{"formula": "RP-phase Ca4Ti3O10", "case": "cell relaxed at zero pressure", "xc": "DFT (LDA)", "remark": "not checked against measurements; the Ruddlesden-Popper cell can't hold tilts that may lower it", "energy relative to 3 perovskite CaTiO3 + 1 rock-salt CaO [meV per formula unit]": 161.5}